Simulation summary

[r²SCAN] Bi2Te3, neutral Bi vacancy (VBi) (5-fold site) in a sheet, 30-atom cell: ionization potential = 4.8 eV
[r²SCAN] RbScGeCl6(11-20) surface in P312, No. 149, 13.3 Å film: ionization potential = 6.7 eV